Calculations on CH3OH coadsorbed with acac on Rh(111) (acac preadsorbed at 1.3 nm⁻²) (1.57 nm² cell, acac: acetylacetonate) with rev-vdW-DF2 (remark: this method missed its lab check on clean surfaces) yield an adsorption energy E_ads (negative = bound) of -0.83 eV.

Calculations on NiCl2* on Al/Ni-terminated NiAl(110) with Ni* preadsorbed at 22.4 nm⁻² (supercell area of 0.94 nm²) with rev-vdW-DF2 (remark: this method missed its lab check on clean surfaces; the surface itself rearranges; the layer rearranges into a higher form than its reference, and a lower one may exist; an adsorbed state may be short-lived) yield an adsorption energy E_ads (negative = bound) of -3.99 eV and an E_ads − E_ads(clean surface), positive if weaker of -0.90 eV.

With r2SCAN+rVV10, we obtain for EtSH adsorbed on GaAs(100)-(2×2), ending in As-S pairs (molecular adsorbate, areal density 0.78 nm⁻²) (remark: not checked against measurements) an adsorption energy (negative if bound) of -0.62 eV.

Calculations on AsH3 adsorbed on the clean Pd(111) surface (molecular adsorbate, areal density 0.95 nm⁻²) with vdW-DF2 (remark: the same calculation in r2SCAN+rVV10 missed its lab check; at best metastable, as a reacted form is lower in r2SCAN+rVV10) yield an adsorption energy (negative if bound) of -0.74 eV.

With rev-vdW-DF2, we obtain for RuCp2 adsorbed on Ru(10-15) precovered with 8.9 O per nm² (supercell area of 1.69 nm²) (remark: this method missed its lab check on clean surfaces; the layer rearranges into a higher form than its reference, and a lower one may exist; an adsorbate's ring lies on the surface, and has nearly left its metal; the layer has a lower arrangement that the search missed; the search may have missed a lower arrangement of the layer) an adsorption energy E_ads (negative = bound) of -2.26 eV.

With rev-vdW-DF2, we obtain for SiH2I2 adsorbed on Si-terminated CoSi2(111) precovered with 2.7 Me-amd per nm² (1.49 nm² cell, Me-amd: N,N'-dimethylacetamidinate) (remark: this method missed its lab check on clean surfaces; the layer has a lower arrangement that the search missed) an adsorption energy E_ads (negative = bound) of -0.71 eV.

With ωB97M-V//r2SCAN+rVV10, we obtain for SiH2(NHtBu)2 adsorbed on a free monolayer of MoS2, with one top S in 16 missing (molecular adsorbate, areal density 0.72 nm⁻²) (remark: not checked against measurements) an adsorption energy (negative if bound) of -0.85 eV.

Calculations on Si-terminated TaSi2(10-12) with 9.2 Cl per nm² preadsorbed plus a further adsorbed Cl atom (supercell area of 1.53 nm²) with RPBE//rev-vdW-DF2 (remark: the same calculation in rev-vdW-DF2 missed its lab check on clean surfaces; the surface itself rearranges; the layer rearranges into a higher form than its reference, and a lower one may exist; an adsorbed state may be short-lived; the layer has a lower arrangement that the search missed; may include a further rebuilding of the surface; the layer is metastable) yield an adsorption energy E_ads (negative = bound) of -1.63 eV and an E_ads − E_ads(clean surface), positive if weaker of 1.48 eV.

Calculations on SiMe3(NMe2) adsorbed on α-cristobalite SiO2(101) with 4.9 Cl per nm² (molecular adsorbate, areal density 0.61 nm⁻²) with HSE06-D3//r2SCAN+rVV10 (remark: not checked against measurements) yield an adsorption energy (negative if bound) of -0.48 eV.

With RPBE//rev-vdW-DF2, we obtain for Co(acac)2 adsorbed on Co/Si-terminated CoSi(100) precovered with 10.2 H per nm² (1.56 nm² cell, acac: acetylacetonate) (remark: the same calculation in rev-vdW-DF2 missed its lab check on clean surfaces) an adsorption energy E_ads (negative = bound) of 1.17 eV and an E_ads − E_ads(clean surface), positive if weaker of 1.40 eV.

Calculations on Al(CH3)F2* on Pt(111) with rev-vdW-DF2 (remark: this method missed its lab check; a bond is so stretched that an adsorbate may be little more than its pieces) yield an adsorption energy E_ads (negative = bound) of -1.76 eV and a formation energy referenced to solid Al and gas-phase CH4, HF and H2 of -3.81 eV.

Calculations on PF3/Ni2Al3(10-11) (Al-terminated) with RPBE//rev-vdW-DF2 (remark: the same calculation in rev-vdW-DF2 missed its lab check; an adsorbate has partly split; some starts fell apart, so it may be short-lived) yield an adsorption energy E_ads (negative = bound) of -1.19 eV and a ΔE_form with HF, PH3 and H2 gases as the energy reference of -2.21 eV.

With ωB97M-V//r2SCAN+rVV10, we obtain for Ru(EtCp)2 adsorbed on hydroxylated monoclinic HfO2(001), with 7.6 bridging OH per nm² (molecular adsorbate, areal density 0.95 nm⁻²) (remark: not checked against measurements) an adsorption energy (negative if bound) of -1.20 eV.

Calculations on SiMe2(NMe2)2 adsorbed on 4H-SiC(0001), with one H on each top Si atom (molecular adsorbate, areal density 1.02 nm⁻²) with ωB97M-V//r2SCAN+rVV10 (remark: not checked against measurements) yield an adsorption energy (negative if bound) of -0.52 eV.

With RPBE-D3//r2SCAN+rVV10, we obtain for aniline adsorbed on AlN(10-10), with one NH2 on each top Al and one H on each top N (molecular adsorbate, areal density 1.08 nm⁻²) (remark: not checked against measurements) an adsorption energy (negative if bound) of -0.64 eV.

Calculations on N2H4/bixbyite-Y2O3(111) (clean surface) (molecular adsorbate, areal density 0.52 nm⁻²) with ωB97M-V//r2SCAN+rVV10 yield an adsorption energy (negative if bound) of -1.54 eV.

Calculations on Si3H8 adsorbed on Si-terminated Mo3Si(110) precovered with 7.4 Br per nm² (1.35 nm² cell) with rev-vdW-DF2 (remark: this method missed its lab check on clean surfaces; it may split as it lands) yield an adsorption energy E_ads (negative = bound) of -0.39 eV.

With r2SCAN+rVV10//rev-vdW-DF2, we obtain for SiH3N(CH3)2 adsorbed on Si-terminated NbSi2(10-12) precovered with 3.9 N(CH3)2 per nm² (1.53 nm² cell) (remark: the same calculation in rev-vdW-DF2 missed its lab check on clean surfaces; an adsorbed state may be short-lived) an adsorption energy E_ads (negative = bound) of -0.41 eV.

Calculations on AlH(CH3)2 adsorbed on Al/Sc-terminated Al3Sc(111) precovered with 2.5 Me-amd per nm² (2.03 nm² cell, Me-amd: N,N'-dimethylacetamidinate) with optB88-vdW//rev-vdW-DF2 (remark: the same calculation in rev-vdW-DF2 missed its lab check on clean surfaces) yield an adsorption energy E_ads (negative = bound) of -1.69 eV.

Calculations on TiCpCl3 adsorbed on Al-terminated Al3Ti(110) precovered with 7.1 CH3 per nm² (supercell area of 1.4 nm²) with r2SCAN+rVV10//rev-vdW-DF2 (remark: the same calculation in rev-vdW-DF2 missed its lab check on clean surfaces; an adsorbed state may be short-lived; the layer has a lower arrangement that the search missed; the layer is metastable) yield an adsorption energy E_ads (negative = bound) of -0.50 eV.

Calculations on the Si2Cl6/GaN(10-10) adsorption system with a bare substrate (molecular adsorbate, areal density 1.01 nm⁻²) with rev-vdW-DF2//r2SCAN+rVV10 (remark: not checked against measurements; partly dissociated, with a bond stretched by over 18%; at best metastable, as a reacted form is lower in r2SCAN+rVV10) yield an adsorption energy (negative if bound) of -2.14 eV.

With optB88-vdW//rev-vdW-DF2, we obtain for CO on Al/Ir-terminated IrAl(110) in the presence of preadsorbed Al(CH3) (6.8 × 10¹⁴ cm⁻²) (supercell area of 1.02 nm²) (remark: the same calculation in rev-vdW-DF2 missed its lab check on clean surfaces) an adsorption energy E_ads (negative = bound) of -0.54 eV and an E_ads − E_ads(clean surface), positive if weaker of 1.57 eV.

With rev-vdW-DF2, we obtain for MeOH adsorbed on bare TiC(100) (coverage 0.82 per nm², intact) (remark: the same calculation in r2SCAN+rVV10 missed its lab check) an adsorption energy (negative if bound) of -0.74 eV.

With RPBE-D3//r2SCAN+rVV10, we obtain for ZnEt2 adsorbed on amorphous Si3N4 with 4.3 F and 4.3 NH per nm² (molecular adsorbate, areal density 0.86 nm⁻²) (remark: not checked against measurements; one small patch, and a learned potential made the glass; the surface is metastable, as it has a lower form) an adsorption energy (negative if bound) of -0.73 eV.

Calculations on atomic Cl adsorbed on Si-terminated PtSi(011) (axes b < a < c) precovered with 10.1 Pt per nm² (1.58 nm² cell) with r2SCAN+rVV10//rev-vdW-DF2 (remark: the same calculation in rev-vdW-DF2 missed its lab check on clean surfaces; the surface itself rearranges; an adsorbed state may be short-lived) yield an adsorption energy E_ads (negative = bound) of -3.55 eV and an E_ads − E_ads(clean surface), positive if weaker of 0.46 eV.

Calculations on NiCl2 adsorbed on the H-precovered (2.6 nm⁻²), Ni/Si-terminated NiSi(111) surface (supercell area of 1.16 nm²) with r2SCAN+rVV10//rev-vdW-DF2 (remark: the same calculation in rev-vdW-DF2 missed its lab check on clean surfaces; the layer rearranges into a higher form than its reference, and a lower one may exist; it may split as it lands) yield an adsorption energy E_ads (negative = bound) of -3.90 eV and an E_ads − E_ads(clean surface), positive if weaker of 0.15 eV.

Calculations on ZrCl4 adsorbed on chlorinated α-Al2O3(0001), with 5.1 terminal Cl and 5.1 bridging OH per nm² (coverage 0.73 per nm², intact) with HSE06-D3//r2SCAN+rVV10 (remark: not checked against measurements) yield an adsorption energy (negative if bound) of -0.55 eV.

Calculations on acetic acid adsorbed on hydroxylated MgO(111), with 13.1 bridging OH per nm² (molecular adsorbate, areal density 1.09 nm⁻²) with rev-vdW-DF2//r2SCAN+rVV10 (remark: not checked against measurements) yield an adsorption energy (negative if bound) of -0.82 eV.

With HSE06-D3//r2SCAN+rVV10, we obtain for Zr(NEtMe)4 adsorbed on Ge(100)-(2×1), with one Cl on each dimer atom (molecular adsorbate, areal density 0.39 nm⁻²) (remark: not checked against measurements; the gap nearly closes, so it's sensitive to the cell and method; at best metastable, as a reacted form is lower in r2SCAN+rVV10) an adsorption energy (negative if bound) of -0.71 eV.

Calculations on AlHCl2 adsorbate on Al/Cu-terminated θ-phase CuAl2(101) with r2SCAN+rVV10//rev-vdW-DF2 (remark: the same calculation in rev-vdW-DF2 missed its lab check) yield an adsorption energy E_ads (negative = bound) of -1.60 eV and a formation energy relative to Al(s), HCl(g) and H2(g) of -3.28 eV.

Calculations on chd adsorbed on Mo/Si-terminated tetragonal MoSi2(110) (chd: 1,3-cyclohexadiene) with r2SCAN+rVV10//rev-vdW-DF2 (remark: the same calculation in rev-vdW-DF2 missed its lab check) yield an adsorption energy E_ads (negative = bound) of -2.09 eV and a reaction energy of formation from gaseous CH4 and gaseous H2 of 5.31 eV.

Calculations on GeH4 on the unpassivated (10-10) face of wurtzite ZnO (molecular adsorbate, areal density 0.75 nm⁻²) with RPBE-D3//r2SCAN+rVV10 (remark: not checked against measurements; at best metastable, as a reacted form is lower in r2SCAN+rVV10) yield an adsorption energy (negative if bound) of -0.53 eV.